formula; symmetry; case; functional; result
CrZr2NbN4; #119; -; DFT-r2SCAN; "density of states within about 0.2 eV of the Fermi level 0.321 states/eV per atom; spin polarisation near the Fermi level 19.62 %; largest spin moment on one atom 3.181 μB"
Ag4Co; #72; under uniaxial strain of +0.75% in the [100] direction; DFT-r2SCAN; "density of states within about 0.2 eV of the Fermi level 0.418 states/eV per atom; spin polarisation near the Fermi level -36.27 %; largest spin moment on one atom 1.995 μB; energy relative to the unstrained cell 0.114 meV/atom; uniaxial stress, positive in tension 0.294 GPa"
La2Ni3; #64; under uniaxial strain of +2% in the [001] direction; DFT (LDA); "density of states within about 0.2 eV of the Fermi level 0.839 states/eV per atom; energy relative to the unstrained cell 1.029 meV/atom; uniaxial stress, positive in tension 0.922 GPa"
CdSn4Se5; #139; -; TPSS; density of states within about 0.2 eV of the Fermi level 0.044 states/eV per atom
IrPt; #141; -; DFT-HSE06; "density of states within about 0.2 eV of the Fermi level 0.791 states/eV per atom; mean Fermi velocity 5.805 10⁵ m/s; shear modulus (Hill average) 153.1 GPa; Young's modulus (Hill average) 399.2 GPa; elastic constant C11 509.9 GPa; elastic constant C12 263.2 GPa"
NbMnFe; #74; under uniaxial strain of -1% in the [100] direction; SOGGA; density of states within about 0.2 eV of the Fermi level 1.296 states/eV per atom
FePb; #191; -; TM; "density of states within about 0.2 eV of the Fermi level 0.574 states/eV per atom; spin polarisation near the Fermi level -10.33 %; largest spin moment on one atom 2.374 μB"
Mn4NiAl5; P4/mmm; -; DFT-r2SCAN; "density of states within about 0.2 eV of the Fermi level 0.466 states/eV per atom; spin polarisation near the Fermi level -25.56 %; largest spin moment on one atom 2.849 μB"
Hf4WN4; #87; (100) in-plane biaxial strain of +1.2%; DFT (LDA); density of states within about 0.2 eV of the Fermi level 0.191 states/eV per atom
Ca5PdAg4; #123; -; DFT-PBEsol; "density of states within about 0.2 eV of the Fermi level 0.594 states/eV per atom; shear modulus (Hill average) 19.88 GPa; Young's modulus (Hill average) 51.96 GPa; elastic constant C11 67.57 GPa; elastic constant C12 32.66 GPa; elastic constant C13 35.74 GPa"
Y3GeC; #221; -; DFT-PBEsol; density of states within about 0.2 eV of the Fermi level 0.420 states/eV per atom
NbV2Si; #40; (100) in-plane biaxial strain of +1%; DFT-HSE06; "density of states within about 0.2 eV of the Fermi level 0.826 states/eV per atom; energy relative to the unstrained cell 3.531 meV/atom; mean in-plane stress, positive in tension 3.761 GPa"